Relaxed structures from a DFT study of N on O's site next to Si on Al's site in Al2O3 (C2/m); on the Al site with 4 O at a mean 1.77 Å and the O site with 3 Al at a mean 1.79 Å

They can include metastable forms, forms that only their symmetry keeps from distorting, and reference structures, such as a clean host or a free molecule. Many lattices were held, and may come from another functional. Learned potentials proposed many of the starting structures, and made any amorphous part.

A supercell with the defect (75 Al, 1 N, 113 O and 1 Si atoms, charge +1, net moment 1 μB), relaxed in HSE06:
190
Lattice="1.3533 11.64 -5.4554 -10.4556 5.82 -5.4297 3.1978 7.275 10.8979" pbc="T T T"
Al -8.426 14.552 -9.271
Al -8.427 17.465 -9.278
O -8.025 11.636 -7.563
O -8.027 14.551 -7.564
O -8.024 17.465 -7.57
Al -5.218 13.105 -7.048
Al -5.218 16.007 -7.044
O -4.294 11.641 -6.764
O -4.282 14.555 -6.76
Al -8.358 10.19 -6.43
Al -8.342 13.098 -6.428
Al -2.443 14.55 -6.437
Al -8.339 16.007 -6.43
O -6.529 10.191 -5.791
O -0.607 11.637 -5.817
O -6.51 13.096 -5.799
O -6.509 16.009 -5.799
O -6.505 18.919 -5.815
O -8.475 8.704 -5.069
O -2.581 10.179 -5.081
O -8.501 11.638 -5.062
O -2.596 13.092 -5.073
O -8.497 14.553 -5.065
O -2.594 16.006 -5.076
Al -0.744 10.19 -4.45
Al -0.761 13.096 -4.452
Al -6.656 5.786 -4.431
Al -6.668 8.774 -4.428
Al -6.668 11.661 -4.434
Al -6.665 14.558 -4.435
Al -6.659 17.462 -4.442
Al -6.657 20.37 -4.444
O -4.802 8.732 -4.218
O 1.098 10.189 -4.135
O -4.821 11.645 -4.116
O 1.086 13.094 -4.136
O -4.822 14.554 -4.107
O -4.816 17.458 -4.116
Al -3.878 7.269 -3.845
Al -3.877 10.195 -3.845
Al -3.885 13.101 -3.822
Al -3.88 16.005 -3.821
O -6.924 7.283 -3.35
O -6.971 4.359 -3.3
O -1.056 8.73 -3.322
O -6.962 10.196 -3.297
O -1.064 11.639 -3.318
O -6.976 13.103 -3.299
O -1.069 14.549 -3.308
O -6.978 16.012 -3.301
O -6.965 18.916 -3.307
O -6.972 21.821 -3.304
O -3.486 4.366 -2.123
O -3.496 7.279 -2.139
O -3.494 10.179 -2.137
O -3.479 13.1 -2.111
O -3.474 15.999 -2.109
O -3.475 18.914 -2.128
Al -0.665 5.82 -1.61
Al -6.571 7.279 -1.616
Al -0.658 8.729 -1.612
Al -6.568 10.194 -1.586
Al -0.658 11.638 -1.615
Al -6.576 13.101 -1.593
Al -0.672 14.548 -1.598
Al -6.571 16.008 -1.596
Al -0.662 17.459 -1.615
Al -6.551 18.914 -1.602
Al -6.552 21.824 -1.602
O 0.265 4.36 -1.321
O -5.637 5.825 -1.323
O 0.274 7.273 -1.326
O -5.635 8.733 -1.332
O 0.276 10.185 -1.326
O -5.633 11.65 -1.305
O 0.268 13.096 -1.315
O -5.637 14.553 -1.3
O 0.262 16.001 -1.303
O -5.624 17.456 -1.307
O -5.62 20.37 -1.313
Al -3.794 5.821 -0.989
Al -3.793 8.727 -0.994
Al -3.794 11.634 -0.994
Al 2.115 13.096 -1.002
Al -3.801 14.549 -0.974
Al -3.787 17.465 -0.991
Al -3.784 20.37 -0.992
O -1.964 2.909 -0.358
O -1.961 5.823 -0.367
O -1.958 8.731 -0.371
O -1.957 11.639 -0.369
O -1.953 17.455 -0.361
O -7.865 10.187 -0.348
O -7.871 13.097 -0.349
O -1.952 14.549 -0.31
O -3.946 7.276 0.366
O -3.945 10.187 0.367
O 1.958 11.647 0.363
O -3.937 13.106 0.398
O 1.959 14.55 0.362
O -3.936 15.989 0.402
O -3.939 18.912 0.373
O -3.94 21.83 0.374
Al -2.114 4.362 1.002
Al -2.111 7.271 0.996
Al -2.11 10.171 0.991
Al -8.024 11.637 1.014
Al -2.105 13.062 0.979
Al -2.111 16.031 0.987
Al -2.109 18.925 0.995
O -0.267 4.36 1.321
O -0.272 7.277 1.322
O -6.169 8.73 1.33
O -0.271 10.186 1.32
O -6.18 11.634 1.333
O -0.28 13.101 1.338
O -6.186 14.55 1.337
O -6.172 17.463 1.336
O -0.272 18.911 1.329
O -6.16 20.369 1.339
O -0.288 15.996 1.377
Al 0.667 2.907 1.608
Al 0.659 5.821 1.613
Al -5.234 7.274 1.619
Al 0.665 8.731 1.609
Al -5.235 10.185 1.62
Al 0.663 11.641 1.606
Al -5.256 13.092 1.619
Al 0.679 14.545 1.613
Al -5.252 16.005 1.625
Al 0.666 17.46 1.618
Al -5.228 18.913 1.625
O -2.417 5.818 2.135
O -2.421 8.728 2.133
O -2.42 11.636 2.128
O -2.429 17.464 2.128
O -2.422 20.369 2.14
O -2.418 14.537 2.241
O 1.072 2.91 3.315
O 1.059 5.819 3.321
O 1.058 8.736 3.32
O -4.827 10.189 3.328
O 1.028 11.659 3.324
O -4.847 13.093 3.324
O 1.08 14.539 3.321
O -4.845 16.006 3.332
O 1.062 17.451 3.326
O 1.062 20.367 3.324
Al -2.018 8.726 3.84
Al -2.049 11.619 3.833
Si -2.039 14.51 3.837
Al -2.079 17.5 3.837
O -1.086 7.274 4.134
O -1.093 10.192 4.132
O -6.985 11.646 4.145
O -1.156 13.148 4.101
O -7.002 14.551 4.139
N -1.12 15.933 4.142
Al -5.176 14.547 4.444
Al 0.758 4.365 4.454
Al 0.755 7.276 4.454
Al 0.752 10.187 4.454
Al -5.149 11.638 4.463
Al 0.799 13.102 4.467
Al 0.82 15.998 4.471
Al 0.753 18.914 4.46
O -3.257 14.521 4.974
O -3.308 8.731 5.093
O 2.585 10.195 5.076
O -3.312 11.644 5.095
O 2.611 13.091 5.077
O 2.615 16 5.081
O 0.597 5.813 5.823
O 0.598 8.735 5.818
O 0.594 11.66 5.806
O -5.276 13.118 5.826
O 0.625 14.533 5.817
Al 2.428 8.73 6.442
Al 2.444 11.64 6.442
Al -3.465 10.176 6.461
Al 2.461 14.546 6.456
O -1.624 10.184 6.781
O -1.617 13.09 6.75
Al -0.689 8.728 7.071
Al -0.684 11.635 7.07
O 2.121 7.273 7.578
O 2.12 10.19 7.574
O 2.137 13.093 7.579
Al 2.52 7.273 9.284
Al 2.516 10.187 9.284
